Relaxed structures from a DFT study of Cu on Si's site at the 30° Shockley partial in Si (Fd-3m)

They can include metastable forms and reference structures, such as a clean host or a free molecule. Learned potentials proposed many of the starting structures, and made any amorphous part.

The defect in the perfect supercell (CuSi575, charge -3), relaxed in r2SCAN:
576
Lattice="20.0042 -18.8602 0 20.0042 18.8602 0 0 0 15.3993" pbc="T T T"
Si 20.003 -16.506 -0.001
Si 22.224 -15.718 0
Si 15.559 -13.363 0.001
Si 22.23 -13.359 0
Si 17.782 -12.574 0
Si 24.451 -12.571 -0.001
Si 11.113 -10.218 0
Si 17.784 -10.216 0.001
Si 24.46 -10.212 0
Si 13.336 -9.431 0
Si 20.007 -9.431 0
Si 13.337 -7.073 0
Si 20.008 -7.073 0
Si 26.681 -7.063 0.011
Si 8.889 -6.285 0
Si 15.559 -6.286 0
Si 22.231 -6.289 0
Si 8.89 -3.927 0
Si 15.561 -3.928 0
Si 22.235 -3.93 0
Si 4.439 -3.143 0
Si 11.113 -3.14 0
Si 17.784 -3.144 0
Si 4.444 -0.785 -0.001
Si 11.114 -0.782 -0.001
Si 17.784 -0.786 0
Si 24.456 -0.79 0
Si 31.111 -0.797 0.011
Si 6.666 0.003 0
Si 13.337 0.006 0
Si 20.007 0 0
Si 33.339 2.347 0.001
Si 6.67 2.361 -0.001
Si 13.336 2.364 -0.001
Si 20.004 2.358 0
Si 26.675 2.352 0
Si 22.228 3.143 0
Si 28.897 3.142 0
Si 35.561 3.14 -0.001
Si 8.892 3.153 0
Si 15.559 3.151 -0.001
Si 22.225 5.502 -0.001
Si 28.894 5.499 0
Si 17.777 6.295 -0.001
Si 24.448 6.287 0
Si 31.117 6.285 0
Si 24.447 8.645 0
Si 19.995 9.433 -0.001
Si 26.67 9.431 0
Si 13.346 9.487 0.015
Si 26.671 11.789 0
Si 15.51 12.546 0.016
Si 22.218 12.572 -0.001
Si 22.221 14.931 -0.001
Si 19.996 18.855 0
Si 18.889 -15.72 1.924
Si 18.893 -13.362 1.925
Si 25.567 -13.354 1.924
Si 14.447 -12.575 1.925
Si 21.115 -12.574 1.925
Si 14.448 -10.217 1.925
Si 21.119 -10.216 1.926
Si 27.795 -10.205 1.919
Si 10.001 -9.43 1.925
Si 16.671 -9.43 1.925
Si 23.341 -9.429 1.924
Si 10.002 -7.072 1.924
Si 16.671 -7.073 1.925
Si 23.334 -7.07 1.932
Si 30.024 -7.056 1.898
Si 12.225 -6.285 1.924
Si 18.894 -6.289 1.925
Si 25.554 -6.291 1.925
Si 32.269 -6.315 1.886
Si 32.219 -3.951 1.898
Si 5.554 -3.927 1.924
Si 12.225 -3.928 1.924
Si 18.897 -3.931 1.924
Si 25.572 -3.932 1.924
Si 27.802 -3.156 1.909
Si 34.441 -3.159 1.911
Si 7.777 -3.141 1.925
Si 14.448 -3.141 1.924
Si 21.12 -3.146 1.924
Si 1.109 -0.788 1.924
Si 7.779 -0.783 1.924
Si 14.448 -0.783 1.924
Si 21.119 -0.787 1.925
Si 27.791 -0.795 1.924
Si 34.445 -0.8 1.919
Si 3.331 0 1.925
Si 10.002 0.005 1.925
Si 16.672 0.002 1.924
Si 23.344 -0.003 1.924
Si 30.009 0.009 1.925
Si 36.666 -0.008 1.922
Si 3.335 2.358 1.925
Si 10.004 2.362 1.924
Si 16.669 2.359 1.924
Si 23.34 2.356 1.924
Si 30.002 2.362 1.932
Si 36.672 2.35 1.924
Si 5.557 3.148 1.924
Si 18.893 3.146 1.924
Si 25.564 3.141 1.924
Si 32.228 3.14 1.924
Si 12.226 3.154 1.924
Si 12.226 5.511 1.919
Si 18.889 5.504 1.923
Si 25.56 5.499 1.925
Si 32.228 5.497 1.926
Si 7.785 6.297 1.922
Si 14.454 6.287 1.934
Si 21.113 6.289 1.924
Si 27.783 6.287 1.925
Si 14.44 8.639 1.914
Si 21.11 8.647 1.923
Si 27.782 8.645 1.925
Si 10.014 9.445 1.911
Si 16.661 9.437 1.926
Si 23.334 9.431 1.925
Si 16.673 11.797 1.914
Si 23.335 11.789 1.924
Si 18.895 12.568 1.933
Si 25.558 12.575 1.924
Si 18.884 14.927 1.92
Si 21.106 15.714 1.924
Si 20.003 -16.505 3.849
Si 22.225 -15.717 3.85
Si 22.23 -13.358 3.85
Si 24.453 -12.57 3.849
Si 24.457 -10.212 3.849
Si 26.681 -9.426 3.846
Si 13.335 -7.072 3.849
Si 26.681 -7.067 3.846
Si 8.891 -6.285 3.849
Si 15.557 -6.286 3.849
Si 28.912 -6.294 3.834
Si 8.891 -3.927 3.849
Si 15.56 -3.929 3.85
Si 28.902 -3.934 3.845
Si 35.552 -3.935 3.842
Si 31.13 -3.156 3.834
Si 4.442 -3.142 3.85
Si 11.113 -3.141 3.85
Si 17.784 -3.146 3.849
Si 24.458 -3.147 3.848
Si 4.445 -0.784 3.85
Si 11.114 -0.783 3.849
Si 17.784 -0.789 3.848
Si 31.115 -0.796 3.846
Si 37.78 -0.792 3.848
Si 6.668 0.004 3.85
Si 13.337 0.004 3.849
Si 20.007 -0.001 3.849
Si 26.679 -0.006 3.848
Si 33.339 -0.009 3.846
Si 33.338 2.349 3.849
Si 6.67 2.362 3.849
Si 13.337 2.362 3.849
Si 20.005 2.358 3.849
Si 22.228 3.143 3.849
Si 35.56 3.138 3.849
Si 8.893 3.151 3.849
Si 8.895 5.509 3.848
Si 22.225 5.501 3.849
Si 11.118 6.298 3.847
Si 24.449 6.287 3.85
Si 17.775 8.649 3.846
Si 24.448 8.645 3.849
Si 11.116 8.656 3.842
Si 13.343 9.437 3.844
Si 26.67 9.433 3.848
Si 13.321 11.798 3.841
Si 26.674 11.791 3.847
Si 15.553 12.565 3.843
Si 22.224 14.931 3.849
Si 17.772 15.709 3.848
Si 19.999 18.857 3.849
Si 15.558 -13.364 3.85
Si 17.78 -12.576 3.85
Si 11.113 -10.217 3.85
Si 17.782 -10.218 3.85
Si 13.335 -9.43 3.85
Si 20.005 -9.431 3.85
Si 20.001 -7.073 3.854
Si 22.222 -6.289 3.854
Si 22.232 -3.93 3.85
Si 24.454 -0.788 3.85
Si 26.674 2.354 3.851
Si 15.564 3.139 3.854
Si 28.894 3.149 3.854
Si 15.56 5.494 3.853
Si 28.892 5.505 3.854
Si 17.78 6.29 3.851
Si 31.116 6.286 3.85
Si 20.001 9.431 3.851
Si 20.011 11.791 3.853
Si 22.231 12.572 3.854
Si 18.89 -15.72 5.775
Si 18.893 -13.362 5.775
Si 25.566 -13.355 5.775
Si 14.446 -12.576 5.775
Si 21.116 -12.574 5.775
Si 14.447 -10.218 5.775
Si 21.119 -10.215 5.775
Si 27.791 -10.208 5.775
Si 10.001 -9.429 5.775
Si 16.669 -9.431 5.775
Si 23.343 -9.429 5.775
Si 10.002 -7.071 5.775
Si 16.665 -7.073 5.775
Si 23.344 -7.071 5.775
Si 30.01 -7.065 5.775
Si 12.224 -6.286 5.775
Si 18.886 -6.288 5.775
Si 25.571 -6.29 5.775
Si 32.241 -6.295 5.775
Si 5.556 -3.927 5.775
Si 12.225 -3.928 5.775
Si 18.895 -3.93 5.775
Si 25.569 -3.931 5.775
Si 32.223 -3.935 5.775
Si 27.796 -3.152 5.775
Si 34.449 -3.154 5.775
Si 7.779 -3.14 5.775
Si 14.448 -3.142 5.775
Si 21.119 -3.145 5.775
Si 1.108 -0.788 5.775
Si 7.781 -0.782 5.775
Si 14.449 -0.784 5.774
Si 21.118 -0.787 5.775
Si 27.788 -0.793 5.775
Si 34.446 -0.795 5.775
Si 3.331 0.001 5.775
Si 10.003 0.005 5.775
Si 16.675 -0.007 5.775
Si 23.342 -0.002 5.775
Si 30.012 -0.008 5.775
Si 36.669 -0.007 5.775
Si 16.674 2.347 5.774
Si 3.335 2.359 5.775
Si 10.004 2.363 5.774
Si 23.339 2.357 5.775
Si 30.005 2.352 5.775
Si 36.672 2.351 5.775
Si 5.558 3.147 5.775
Si 18.894 3.143 5.775
Si 25.562 3.141 5.775
Si 32.228 3.138 5.775
Si 12.227 3.151 5.774
Si 12.226 5.509 5.774
Si 18.892 5.502 5.774
Si 25.56 5.5 5.775
Si 32.227 5.497 5.775
Si 7.784 6.294 5.775
Si 14.451 6.291 5.774
Si 21.115 6.287 5.775
Si 27.78 6.295 5.775
Si 21.114 8.645 5.774
Si 14.44 8.65 5.774
Si 27.78 8.651 5.775
Si 10.012 9.436 5.775
Si 16.666 9.433 5.774
Si 23.338 9.431 5.775
Si 16.662 11.793 5.774
Si 23.349 11.789 5.775
Si 18.89 12.57 5.775
Si 25.567 12.575 5.775
Si 18.886 14.929 5.775
Si 21.11 15.714 5.775
Si 20.003 -16.505 7.7
Si 22.226 -15.716 7.7
Si 15.558 -13.364 7.7
Si 22.23 -13.358 7.7
Si 17.78 -12.576 7.7
Si 24.453 -12.57 7.701
Si 11.113 -10.217 7.7
Si 17.782 -10.218 7.7
Si 24.457 -10.212 7.7
Si 13.335 -9.43 7.7
Si 20.005 -9.431 7.699
Si 26.681 -9.426 7.704
Si 13.335 -7.072 7.7
Si 20.001 -7.073 7.696
Si 26.682 -7.067 7.704
Si 8.892 -6.285 7.701
Si 15.557 -6.286 7.701
Si 22.222 -6.289 7.696
Si 28.912 -6.294 7.717
Si 8.891 -3.927 7.7
Si 15.56 -3.929 7.7
Si 22.233 -3.93 7.699
Si 28.902 -3.934 7.705
Si 35.553 -3.936 7.707
Si 31.13 -3.157 7.717
Si 4.442 -3.142 7.7
Si 11.114 -3.141 7.7
Si 17.785 -3.145 7.701
Si 24.458 -3.147 7.702
Si 4.445 -0.784 7.7
Si 11.114 -0.783 7.7
Si 17.784 -0.789 7.702
Si 24.454 -0.789 7.699
Si 31.115 -0.796 7.704
Si 37.78 -0.792 7.702
Si 6.668 0.004 7.7
Si 13.337 0.004 7.7
Si 20.007 -0.001 7.7
Si 26.679 -0.006 7.702
Si 33.339 -0.009 7.704
Si 33.337 2.349 7.701
Si 6.671 2.362 7.7
Si 13.337 2.362 7.7
Si 20.005 2.357 7.7
Si 26.674 2.353 7.7
Si 15.563 3.139 7.695
Si 22.228 3.143 7.701
Si 28.894 3.149 7.696
Si 35.56 3.138 7.701
Si 8.893 3.151 7.7
Si 8.896 5.509 7.701
Si 15.559 5.493 7.696
Si 22.225 5.501 7.701
Si 28.891 5.505 7.696
Si 11.118 6.298 7.702
Si 17.78 6.289 7.698
Si 24.449 6.287 7.701
Si 31.116 6.286 7.7
Si 17.776 8.649 7.702
Si 24.448 8.645 7.701
Si 11.116 8.657 7.707
Si 13.343 9.437 7.705
Si 20.001 9.431 7.698
Si 26.67 9.433 7.701
Si 13.322 11.798 7.707
Si 20.011 11.79 7.696
Si 26.674 11.791 7.702
Si 15.555 12.565 7.705
Si 22.232 12.572 7.695
Si 22.224 14.931 7.7
Si 17.773 15.709 7.702
Si 19.999 18.857 7.7
Si 18.889 -15.72 9.625
Si 18.893 -13.362 9.625
Si 25.567 -13.354 9.626
Si 14.447 -12.575 9.625
Si 21.115 -12.574 9.625
Si 14.448 -10.217 9.625
Si 21.119 -10.216 9.624
Si 27.795 -10.205 9.63
Si 10.001 -9.43 9.625
Si 16.671 -9.431 9.625
Si 23.341 -9.429 9.626
Si 10.002 -7.072 9.626
Si 16.671 -7.073 9.625
Si 23.335 -7.07 9.618
Si 12.225 -6.286 9.626
Si 18.895 -6.289 9.625
Si 25.555 -6.292 9.625
Si 5.554 -3.927 9.625
Si 12.225 -3.928 9.625
Si 18.897 -3.931 9.625
Si 25.573 -3.933 9.626
Si 27.802 -3.156 9.642
Si 34.442 -3.16 9.638
Si 7.777 -3.141 9.625
Si 14.448 -3.141 9.625
Si 21.121 -3.145 9.625
Si 1.109 -0.788 9.625
Si 7.78 -0.783 9.625
Si 14.448 -0.783 9.625
Si 21.119 -0.787 9.625
Si 27.79 -0.795 9.626
Si 34.445 -0.8 9.631
Si 3.331 0.001 9.624
Si 10.002 0.005 9.624
Si 16.672 0.002 9.625
Si 23.343 -0.003 9.626
Si 30.008 0.008 9.625
Si 36.666 -0.008 9.628
Si 3.335 2.359 9.625
Si 10.004 2.362 9.625
Si 16.669 2.359 9.626
Si 23.34 2.356 9.625
Si 30.002 2.361 9.618
Si 36.672 2.35 9.626
Si 5.557 3.148 9.625
Si 18.893 3.146 9.625
Si 25.564 3.141 9.626
Si 32.228 3.14 9.626
Si 12.226 3.153 9.625
Si 12.226 5.511 9.63
Si 18.889 5.504 9.626
Si 25.561 5.499 9.625
Si 32.228 5.497 9.624
Si 7.785 6.297 9.627
Si 14.454 6.286 9.615
Si 21.113 6.289 9.625
Si 27.783 6.287 9.625
Si 14.441 8.638 9.634
Si 21.11 8.647 9.626
Si 27.782 8.645 9.625
Si 10.014 9.445 9.638
Si 16.662 9.436 9.623
Si 23.334 9.431 9.625
Si 16.674 11.797 9.634
Si 23.335 11.789 9.626
Si 18.895 12.568 9.615
Si 25.558 12.575 9.626
Si 18.884 14.927 9.63
Si 21.107 15.714 9.625
Si 30.025 -7.056 9.652
Si 32.27 -6.316 9.663
Si 32.22 -3.952 9.652
Si 20.003 -16.506 11.55
Si 22.224 -15.717 11.549
Si 15.559 -13.363 11.549
Si 22.23 -13.359 11.549
Si 11.113 -10.218 11.55
Si 17.784 -10.217 11.549
Si 24.46 -10.212 11.549
Si 20.007 -9.431 11.55
Si 20.008 -7.073 11.55
Si 26.682 -7.063 11.539
Si 15.56 -6.286 11.55
Si 22.231 -6.289 11.55
Si 8.89 -3.927 11.55
Si 15.561 -3.928 11.549
Si 22.235 -3.93 11.55
Si 4.44 -3.143 11.55
Si 11.113 -3.14 11.55
Si 17.785 -3.144 11.55
Si 4.444 -0.785 11.55
Si 11.114 -0.782 11.55
Si 17.784 -0.786 11.55
Si 24.456 -0.79 11.55
Si 31.111 -0.798 11.539
Si 6.666 0.003 11.549
Si 13.337 0.006 11.549
Si 20.007 0 11.55
Si 33.34 2.347 11.549
Si 20.004 2.358 11.55
Si 26.675 2.352 11.55
Si 22.228 3.143 11.55
Si 8.892 3.153 11.549
Si 22.225 5.502 11.55
Si 17.777 6.294 11.55
Si 24.448 6.287 11.55
Si 24.447 8.645 11.55
Si 19.995 9.433 11.55
Si 26.67 9.432 11.55
Si 13.347 9.486 11.533
Si 15.511 12.545 11.533
Si 19.996 18.855 11.549
Si 17.782 -12.574 11.55
Si 24.451 -12.571 11.55
Si 13.336 -9.431 11.55
Si 26.679 -9.423 11.556
Si 13.337 -7.073 11.55
Si 8.889 -6.285 11.55
Si 28.908 -6.314 11.599
Si 28.926 -3.951 11.556
Si 35.539 -3.952 11.57
Si 24.46 -3.149 11.552
Si 31.148 -3.147 11.598
Si 37.779 -0.795 11.553
Si 26.681 -0.007 11.552
Si 33.336 -0.009 11.557
Si 6.67 2.361 11.55
Si 13.336 2.364 11.55
Si 28.897 3.141 11.55
Si 35.56 3.14 11.551
Si 15.559 3.151 11.55
Si 8.898 5.511 11.553
Si 15.553 5.509 11.552
Si 28.894 5.499 11.55
Si 11.117 6.316 11.552
Si 31.117 6.285 11.55
Si 11.127 8.674 11.57
Si 17.769 8.653 11.553
Si 13.281 11.827 11.648
Si 19.994 11.791 11.552
Si 26.671 11.79 11.55
Si 22.219 12.572 11.55
Si 22.221 14.93 11.55
Si 17.755 15.704 11.552
Si 18.895 -15.711 13.474
Si 18.899 -13.355 13.475
Si 25.56 -13.367 13.475
Si 14.447 -12.576 13.475
Si 21.12 -12.569 13.474
Si 14.448 -10.218 13.475
Si 21.124 -10.213 13.475
Si 27.799 -10.221 13.474
Si 10.001 -9.43 13.475
Si 16.671 -9.431 13.475
Si 23.346 -9.427 13.475
Si 29.99 -9.373 13.474
Si 10.002 -7.072 13.475
Si 16.672 -7.073 13.475
Si 23.349 -7.068 13.474
Si 30.118 -7.032 13.475
Si 12.225 -6.286 13.474
Si 18.895 -6.288 13.475
Si 25.573 -6.293 13.475
Cu 32.229 -6.284 13.472
Si 32.229 -4.046 13.476
Si 5.554 -3.927 13.474
Si 12.225 -3.928 13.474
Si 18.897 -3.93 13.474
Si 25.577 -3.934 13.475
Si 27.805 -3.157 13.475
Si 7.777 -3.141 13.474
Si 14.448 -3.141 13.474
Si 21.121 -3.145 13.474
Si 34.395 -3.146 13.474
Si 1.104 -0.792 13.474
Si 7.78 -0.783 13.474
Si 14.448 -0.783 13.474
Si 21.12 -0.787 13.474
Si 27.794 -0.798 13.475
Si 34.462 -0.798 13.475
Si 3.326 -0.004 13.475
Si 10.002 0.007 13.474
Si 16.672 0.002 13.474
Si 23.344 -0.003 13.475
Si 30.016 -0.008 13.474
Si 36.671 0.008 13.475
Si 30.006 2.348 13.475
Si 3.33 2.352 13.474
Si 10.004 2.365 13.474
Si 16.669 2.359 13.474
Si 23.34 2.355 13.475
Si 36.681 2.361 13.474
Si 5.55 3.14 13.474
Si 18.893 3.147 13.474
Si 25.564 3.141 13.475
Si 32.229 3.138 13.475
Si 12.226 3.157 13.474
Si 12.225 5.515 13.474
Si 18.888 5.505 13.474
Si 25.56 5.499 13.475
Si 32.229 5.495 13.475
Si 7.771 6.287 13.474
Si 14.445 6.314 13.474
Si 21.112 6.289 13.474
Si 27.783 6.287 13.475
Si 21.109 8.648 13.474
Si 27.782 8.645 13.475
Si 14.421 8.672 13.474
Si 16.651 9.443 13.474
Si 23.334 9.431 13.474
Si 16.634 11.802 13.474
Si 23.335 11.789 13.475
Si 18.865 12.566 13.474
Si 25.558 12.575 13.475
Si 18.878 14.925 13.474
Si 21.101 15.711 13.474
Si 13.28 11.829 15.299
Si 26.679 -9.423 15.392
Si 28.907 -6.315 15.351
Si 28.925 -3.951 15.393
Si 35.54 -3.951 15.378
Si 24.46 -3.149 15.398
Si 31.147 -3.146 15.352
Si 37.779 -0.795 15.396
Si 26.681 -0.007 15.397
Si 33.336 -0.009 15.393
Si 8.898 5.511 15.396
Si 15.553 5.509 15.396
Si 11.117 6.316 15.397
Si 11.127 8.674 15.378
Si 17.769 8.653 15.395
Si 19.994 11.791 15.396
Si 17.755 15.705 15.397
